Computed values

Task: estimate the r2SCAN+rVV10 result for Tl<sub>3</sub>HoSe<sub>3</sub> (P2<sub>1</sub>/m).
Answer: density 7.77 g/cm^3 and decomposition energy ΔE<sub>d</sub> (compound minus competing phases) 7 meV/atom

Q: What does learned potential, on a structure that it relaxed and DFT didn't give for the (0 1 0) surface of Co<sub>3</sub>Al<sub>2</sub>B<sub>2</sub> (Cmmm) (slab: large)?
A: The O adsorption energy from a machine-learned potential (geometry optimized with that potential, not DFT) is -1.738 eV.

Q: What does r2SCAN+rVV10, against HSE06's band edges give for Ag on the Zn site (AgZn) in HgZn<sub>3</sub>Te<sub>4</sub> (Pmn2<sub>1</sub>)?
A: The acceptor level position above E<sub>v</sub> is 0.07 eV and the deepest defect transition level, from the nearer of the VBM and CBM is 0.07 eV.

Q: What does r2SCAN+rVV10 give for Ba<sub>3</sub>Sc<sub>2</sub>O<sub>6</sub> (I4/mmm)?
A: The smallest separation ΔE<sub>min</sub> to the next band for near-edge hole states is 0.01 eV, the smallest principal effective mass of holes is 1.07 m_e, the abs(E<sub>v</sub>↑ − E<sub>v</sub>↓) is 0.00 eV and the VB1–VB2 splitting at the VBM is 0.07 eV.

Task: estimate the DFT-HSE06 result for Dy<sub>4</sub>Te<sub>3</sub>S<sub>4</sub> (C2/m) (remark: 4f levels left out).
Answer: calculated bandgap 2.07 eV

Q: What does DFT-r2SCAN give for Cu8Ga7BO16 (P1)?
A: The magnetic moment per atom is 0.00 μ_B/atom.

Q: What does r2SCAN+rVV10 give for In<sub>2</sub>O(PO<sub>4</sub>) (P-1)?
A: The bulk elastic modulus is 103 GPa.

Q: What does r2SCAN+rVV10 give for ThNiSn (F-43m)?
A: The surface energy γ of the lowest-energy face in its most stable termination is 1.14 J/m² and the work function of the most stable termination of the lowest-energy surface is 3.44 eV.